First-principles data

bare W(110) versus amorphous Si3N4 with 4.3 NH2 and 4.3 NH per nm², initial uptake of Hf(NO3)4 after the inhibitor acetic acid (100 Pa; a full layer wherever it stays), precursor pressure of 10 Pa by transition-state theory on optB88-vdW//r2SCAN+rVV10 (no better than guessing on published processes) (remark: r2SCAN+rVV10 missed its lab check on sticking probabilities; first steps on ideal surfaces, not a film's selectivity; one patch of a glass that a learned potential made; the slab has a lower form; this approach missed its lab check on selectivity; uptake on Si3N4 is rough; uptake on W(110) is rough) => log10 of the uptake selectivity for W(110) over Si3N4 (ratio of rates) at 150 °C 12.8, log10 of the uptake selectivity for W(110) over Si3N4 (ratio of rates) at 250 °C 11.7, log10 of the uptake selectivity for W(110) over Si3N4 (ratio of rates) at 350 °C 10.5